First-principles data

1. Sc₃InAlN₅ [Cm]: PET-OMAD-S+D3(BJ) (machine-learned potential) ΔEf -1.55 eV per atom
2. In₂AlSb₃ [P3̄m1]: MACE-MPA-0 (machine-learned potential) ΔEf 0.01 eV per atom